amorphous form of InGaZnO₄, O atom (bonded to 2 Ga and 1 Zn; 3.63 Å from the defect) at interstitial H (charge -1; as a hydroxyl; nearest metals Ga at 2.5 Å, Ga at 2.7 Å, In at 2.8 Å, Ga at 3.2 Å and Zn at 3.2 Å)
functional: r2SCAN
remark: such values missed their lab check; a learned potential made the glass; it may ionize in a larger cell; metals trap two of the electrons, and in HSE06 such forms are almost never as stable as charge +1; includes a lasting rearrangement of the glass
¹⁷O C_Q: 3.76 MHz
asymmetry ηQ of the quadrupole coupling tensor: 0.86